- K₃AlO₃ (space group C2/m): HSEsol net magnetic moment μ 0.0 μB/atom
- CeRh₃B₂ (space group P6/mmm): r2SCAN (remark: the magnetic order is undecided) net magnetic moment μ 0.2 μB/atom; vs measured: saturation moment per atom = 0.067 μB (CeCo3B2 type, 4.2 K)
- Bi₂₃Ge₂SbO₄₀ (space group P1): r2SCANh net magnetic moment μ 0.0 μB/atom
- Sc₂TiN₃ (space group P3̄m1): r2SCAN net magnetic moment μ 0.0 μB/atom
- HfTi₂C₃ (space group Immm): PBEsol net magnetic moment μ 0.0 μB/atom
- La₃Re₂O₉ (space group P1̄): r2SCAN+rVV10 net magnetic moment μ 0.0 μB/atom
- K₂GeSe₃ (space group P1̄): HSE06+D3 net magnetic moment μ 0.0 μB/atom
- TaMoN (space group P4/nmm): r2SCAN net magnetic moment μ 0.0 μB/atom
- Rh2O3(II)-type In₂O₃: r2SCAN net magnetic moment μ 0.0 μB/atom
- PaHfTc₂ (space group Fm3̄m): r2SCAN+rVV10 net magnetic moment μ 0.0 μB/atom
- Pb₁₆Zn₄Ti₄Nb₇SbO₄₈ (space group Cm): r2SCAN net magnetic moment μ 0.0 μB/atom
- Ti2MoZn (space group Fm-3m): r2SCAN net magnetic moment μ 0.0 μB/atom
- Sc₆Se₂S₃ (space group C2/m): PBEsol net magnetic moment μ 0.0 μB/atom
- PrPt₃P (space group P4/nmm): r2SCAN (remark: 4f moments left out) net magnetic moment μ 0.0 μB/atom
- PdRh₂Se₄ (space group Fd3̄m): r2SCAN net magnetic moment μ 0.0 μB/atom
- Sc3TeSe (space group P21/m): r2SCAN net magnetic moment μ 0.0 μB/atom
- Th(TeO₃)₂ (space group P2₁/c): r2SCAN net magnetic moment μ 0.0 μB/atom
- α-La₂W₂O₉: HSE06 net magnetic moment μ 0.0 μB/atom
- 1T-MoS₂ (space group P3̄m1): rev-vdW-DF2 net magnetic moment μ 0.0 μB/atom
- SrGeTeO6 (space group P312): r2SCAN net magnetic moment μ 0.0 μB/atom
- MnAl2Si (space group P63/mmc): r2SCAN net magnetic moment μ 0.0 μB/atom
- Ba2CaWO6 (space group Fm-3m): PBE0 net magnetic moment μ 0.0 μB/atom
- Cu2SiTeS2 (space group Cmc21): r2SCAN net magnetic moment μ 0.0 μB/atom
- Rb₂SnO₂ (space group P2₁2₁2₁): r2SCAN net magnetic moment μ 0.0 μB/atom